DFT results

A surface Ga atom (bonded to 5 O; 4.1 Å below the adsorbate-free surface's top heavy atom) beside reacted GaMe3 (split into C2H6Ga (on O) and CH3 (on Ga)) on bare, unpassivated amorphous InGaZnO4 (at a coverage of 0.86/nm²) was studied in PBEsol ΔSCF on r2SCAN+rVV10 geometries (remark: its lab check passed, but had no case like this; one small patch, and a learned potential made the glass; other products may be lower), where its core-level Ga 2p3/2 binding-energy shift (relative to the substrate's own line) equals 0.20 eV.
The reaction OH* + CF3C2H4SH → C3H4F3S* + H2O on methylated amorphous SiO2 (a model of SiOCH), with 2.8 Si-CH3 and 1.4 OH per nm² (1.45 nm² cell) was studied in r2SCAN+rVV10 (remark: one patch of a glass that a learned potential made; the slab may have a lower form), where its Bader charge of the reacting Si atom at the transition state equals 3.28 e, its Bader charge of the reacting O atom at the transition state equals -1.34 e, its Bader charge of the reacting S atom at the transition state equals -0.57 e and its Bader charge of the reacting H atom at the transition state equals 0.54 e.
Within rev-vdW-DF2, the reaction CCHCHCCHC* → CCHCHC* + CHC* on Ru(0001) precovered with 9.8 O per nm² (1.02 nm² cell) (remark: not checked against measurements) is found to have a reaction energy (each species adsorbed separately) of 0.42 eV.
A C atom (bonded to H and 2 C, and to Mo of the surface; C-C 1.43 to 1.45 Å, C-surface Mo 2.58 Å; one of 2 alike) of intact adsorbed benzotriazole on Mo(110) (clean surface) (at a coverage of 0.89/nm²) was studied in r2SCAN ΔSCF on r2SCAN+rVV10 geometries (remark: not checked against measurements), where its core-level C 1s binding-energy shift (relative to C bonded to H and 2 C in gaseous benzotriazole, 1.38 and 1.41 Å from its heavy neighbours, after adding the adsorbate-free surface's work function) equals -1.34 eV, its initial-state part of the C 1s shift (relative to C bonded to H and 2 C in gaseous benzotriazole, 1.38 and 1.41 Å from its heavy neighbours, after adding the adsorbate-free surface's work function) equals 1.45 eV and its final-state (screening) part of the C 1s shift (relative to C bonded to H and 2 C in gaseous benzotriazole, 1.38 and 1.41 Å from its heavy neighbours, after adding the adsorbate-free surface's work function) equals -2.79 eV.
P on Hf's site in monoclinic HfO2 (P21/c) (charge +1, P relaxed off the site) was studied in GGA-PBEsol, where its distance from P to O (the nearest O among the neighbors of P and of its starting site) equals 1.55 Å, its stretching force constant between P and O (the nearest O among the neighbors of P and of its starting site) equals 28.2 eV/Å², its distance from P to O (the 2nd to 3rd nearest O among the neighbors of P and of its starting site) equals 1.56 Å, its stretching force constant between P and O (the 2nd to 3rd nearest O among the neighbors of P and of its starting site) equals 25.3 eV/Å², its distance from P to O (the 4th nearest O among the neighbors of P and of its starting site) equals 1.61 Å and its stretching force constant between P and O (the 4th nearest O among the neighbors of P and of its starting site) equals 19.0 eV/Å².
CH3Cl on the Si-terminated IrSi(011) surface (axes b < a < c) was studied in rev-vdW-DF2, where its shortest bond from adsorbate Cl to surface Si equals 2.59 Å, its longest C-H bond length within the adsorbate equals 1.10 Å and its C-Cl bond length within the adsorbate equals 1.81 Å.
Within CCSD(T)//ωB97X-D3(BJ), gaseous Ta(OH)4 (name: tetrahydroxotantalum) (remark: not checked against measurements) is found to have a vertical ionization energy of 6.81 eV, an adiabatic ionization energy of 5.19 eV, an adiabatic electron affinity of 0.93 eV and an anion vertical detachment energy of 1.46 eV.
Within r2SCAN on r2SCAN+rVV10 geometries, a surface Si atom (bonded to H and 2 Si, and to Br of the adsorbate; level with the adsorbate-free surface's top heavy atom; one of 2 alike) beside reacted Br2 (split into 2 × Br (on Si)) on H-terminated Si(100)-(2×1) (one H per dimer atom) (at a coverage of 0.85/nm²) (remark: other products may be lower) is found to have a Bader charge of Si (ground state) of 1.05 e, a Bader charge of Si (with the core hole, counting its charge) of -0.03 e and a range of the initial-state Si 2p3/2 shifts over the like atoms (highest less lowest) of 0.13 eV.
Within r²SCAN, an unsaturated bond on a Si atom bonded to three other Si atoms, close to the interface of Al2O3 on Si(001) (0.9 Å into the Si from interface 1, the upper (001) face of Si against Al2O3, total charge 0, reaction: Si-H → H in one of that atom's back bonds) (remark: one path at one site in one model; only H's modes are counted; the same calculation in HSE06 missed its lab check) is found to have a zero-point correction to the forward barrier (with hydrogen) of -0.048 eV, a zero-point correction to the forward barrier (with deuterium) of -0.034 eV, a zero-point correction to the reverse barrier (with hydrogen) of -0.051 eV, a zero-point correction to the reverse barrier (with deuterium) of -0.036 eV, a zero-point correction to the reaction energy (with hydrogen) of 0.002 eV and a zero-point correction to the reaction energy (with deuterium) of 0.002 eV.